Calculated properties

We ran ωB97M-V//ωB97X-D3(BJ) on gaseous AsMe2(NHtBu) (name: (tert-butylamino)dimethylarsine) and found that its N 2p weight in the hole orbital created by vertical ionization is 68 %, its C 2p weight in the hole orbital created by vertical ionization is 16 %, its As 4p weight in the hole orbital created by vertical ionization is 6 % and its RMS radius of the vertically ionized orbital is 1.7 angstrom. When gaseous SbCl2(NiPr2) (name: dichloro(diisopropylamido)antimony) is calculated with ωB97M-V//ωB97X-D3(BJ), the N 2p weight in the hole orbital created by vertical ionization is 70 %, the C 2p weight in the hole orbital created by vertical ionization is 15 %, the Cl 3p weight in the hole orbital created by vertical ionization is 6 % and the RMS radius of the vertically ionized orbital is 1.7 angstrom. When gaseous Y(NCO)3 (name: tris(isocyanato)yttrium) is calculated with ωB97M-V//ωB97X-D3(BJ), the N 2p weight in the hole orbital created by vertical ionization is 62 %, the O 2p weight in the hole orbital created by vertical ionization is 34 % and the RMS radius of the vertically ionized orbital is 3.3 angstrom.